Calculated properties

Crystal	Case	Method	Remark	Initial-state chemical shift of the O 1s binding energy from its mean in the defect-free film [eV]	Initial-state O 1s core-level shift (CLS) from the same atom's binding energy in the pristine structure [eV]
InGaZnO4 in the amorphous state	O atom (neighbours Zn at 1.86 Å (which has 3 O), Ga at 1.87 Å (4 O), Ga at 1.91 Å (4 O); 2.46 Å from the defect) at an O vacancy (charge 0; the missing O was bonded to 2 Ga and 2 Zn; nearest metals Ga at 1.4 Å, Zn at 1.6 Å, Zn at 2.3 Å, Ga at 2.4 Å and Zn at 3.5 Å)	r²SCAN	not checked against measurements; a learned potential made the glass; with the core hole its sign may differ	0.87	0.63